compound  case  theory  remark  result
O vacancy near the interface of SiO$_2$ on the polar faces of GaN  3.0 Å into the amorphous SiO2 from interface 1, the Ga face, (0001), of GaN against SiO2, total charge 0, reaction: Si-Si + H2 → Si-H + H-Si  HISS  one path at one site in one model; may include a change elsewhere in the stack; not checked against measurements  activation barrier in the forward direction 2.87 eV; E$_{TS}$ − E$_{FS}$ 3.08 eV; reaction energy, ΔE -0.21 eV
host O atom near the interface of a-HfO$_2$ on a-InGaZn$_4$O$_7$  0.9 Å into the amorphous InGaZn4O7 from interface 2, total charge +1, reaction: O-H → H on another O, sought towards the channel's middle  HSE06  one path at one site in one model; not checked against measurements  activation barrier in the forward direction 0.15 eV; E$_{TS}$ − E$_{FS}$ 0.37 eV; reaction energy, ΔE -0.23 eV
SiO$_2$/Si(001) interface (model 2)  Si dangling bond (backed by three Si, a model of the Pb1 centre) near the interface, 1.1 Å into the Si from interface 2, total charge 0, reaction: Si• + H2 → Si-H + H  LC-ωPBE  one path at one site in one model; the released atom ends up bonded, not free; the same calculation in HSE06 missed its lab check  activation barrier in the forward direction 1.31 eV; E$_{TS}$ − E$_{FS}$ 0.89 eV; reaction energy, ΔE 0.42 eV
Si DB backed by three N atoms near the interface of Si$_3$N$_4$ with the polar faces of GaN  1.0 Å into the amorphous Si3N4 from interface 2, the N face, (000-1), of GaN against Si3N4, total charge 0, reaction: Si-H → bare Si + H on a nearby anion  HSE06  one path at one site in one model; the bonds that change differ from those named; not checked against measurements  activation barrier in the forward direction 1.93 eV; E$_{TS}$ − E$_{FS}$ 0.68 eV; reaction energy, ΔE 1.25 eV
regular O atom near the interface of amorphous SiO2 on β-Ga2O3(-201)  5.8 Å into the amorphous SiO2 from interface 2, total charge +1, reaction: among the atoms of O-H, a step that breaks O-H and forms O-H  HSE06  one path at one site in one model; a more direct path may be much lower; not checked against measurements  activation barrier in the forward direction 1.62 eV; E$_{TS}$ − E$_{FS}$ 1.30 eV
regular Hf–O bond near the interface between amorphous In$_3$GaZn$_2$O$_8$ and amorphous HfO$_2$ on top of it  0.8 Å into the amorphous HfO2 from interface 1, total charge 0, reaction: Hf-O + H2 → Hf-H + H-O  RPBE  one path at one site in one model; not checked against measurements  activation barrier in the forward direction 0.61 eV; E$_{TS}$ − E$_{FS}$ 0.53 eV; reaction energy, ΔE 0.08 eV
oxygen vacancy near the a-SiO$_2$/a-InGaZnO$_4$ interface (model 2)  5.4 Å into the amorphous SiO2 from interface 1, total charge 0, reaction: Si-Si + NH3 → Si-NH2 + H-Si  r²SCAN  one path at one site in one model; not checked against measurements  activation barrier in the forward direction 2.52 eV; E$_{TS}$ − E$_{FS}$ 1.98 eV; reaction energy, ΔE 0.54 eV
SiO$_2$ on biaxially strained Si$_{0.75}$Ge$_{0.25}$(001) (in-plane lattice constant of Si)  Si dangling bond (backed by two Si and one Ge, a centre of the Pb family) near the interface, 0.9 Å into the Si0.75Ge0.25 from interface 1, total charge 0, reaction: Si• + H2O → Si-OH + H  r²SCAN  one path at one site in one model; the released atom ends up bonded, not free; not checked against measurements  activation barrier in the forward direction 0.99 eV
an O vacancy near the interface of amorphous Al2O3 on amorphous In3GaZn2O8  1.4 Å into the amorphous Al2O3 from interface 2, total charge +1, reaction: H in the O vacancy → the vacancy + H on a nearby anion  HSE06  one path at one site in one model; not checked against measurements  activation barrier in the forward direction 1.98 eV
Si dangling bond back-bonded to two Si and one O near the interface of the HfO$_2$/SiO$_2$/Si(001) stack  0.6 Å into the Si from interface 1, the upper (001) face of Si against SiO2, total charge 0, reaction: Si-H + H2O → Si-OH + H2  RPBE  one path at one site in one model; not checked against measurements  activation barrier in the forward direction 3.10 eV
threefold-coordinated Si atom with one dangling bond and three Si neighbours, near the interface between Al$_2$O$_3$ and Si(001)  0.9 Å into the Si from interface 1, the upper (001) face of Si against Al2O3, total charge 0, reaction: Si• + NH3 → Si-NH2 + H  LC-ωPBE  one path at one site in one model; the bonds that change differ from those named; the released atom ends up bonded, not free; not checked against measurements  activation barrier in the forward direction 1.85 eV
silicon dangling bond back-bonded to one silicon and two germanium atoms near the interface of HfO$_2$/SiO$_2$ on Si$_{0.75}$Ge$_{0.25}$(001) biaxially strained to match silicon  0.6 Å into the Si0.75Ge0.25 from interface 4, the lower (001) face of Si0.75Ge0.25 against SiO2, total charge +1, reaction: Si-H + H on an anion → bare Si + H2  HISS  one path at one site in one model; an end point may not be fully relaxed; the same calculation in HSE06 missed its lab check  activation barrier in the forward direction 0.57 eV
In dangling bond with two P and one O back bonds near the interface between HfO$_2$ and In-terminated InP(001)  0.9 Å into the InP from interface 2, the lower cation-terminated (001) face of InP against HfO2, total charge +1, reaction: In-H + H in a bond of the channel → bare In + H2  HISS  one path at one site in one model; the bonds that change differ from those named; the reactants have a lower arrangement; not checked against measurements  activation barrier in the forward direction 0.56 eV
near-interface oxygen vacancy in a-Al$_2$O$_3$/a-InGaZn$_4$O$_7$  0.2 Å into the amorphous InGaZn4O7 from interface 2, total charge +2, reaction: H in the O vacancy + H on a nearby anion → the vacancy + H2  r²SCAN  one path at one site in one model; not checked against measurements  activation barrier in the forward direction 0.73 eV; E$_{TS}$ − E$_{FS}$ 0.87 eV; reaction energy, ΔE -0.14 eV
C dangling bond back-bonded to three Si atoms near the interface of SiO$_2$ on the polar (0001) and (000-1) faces of 4H-SiC  0.8 Å into the 4H-SiC from interface 2, the C face, (000-1), of 4H-SiC against SiO2, total charge 0, reaction: C• + H2O → C-OH + H  HISS  one path at one site in one model; the released atom ends up bonded, not free; an end point may not be fully relaxed; the path dips below its start; not checked against measurements  activation barrier in the forward direction 3.31 eV; reaction energy, ΔE 2.24 eV
host O atom near the interface of a-Al$_2$O$_3$ on a-InGa$_3$Zn$_2$O$_8$  1.2 Å into the amorphous Al2O3 from interface 2, total charge +1, reaction: O-H → H on another O, sought towards the channel's middle  HISS  one path at one site in one model; not checked against measurements  activation barrier in the forward direction 0.93 eV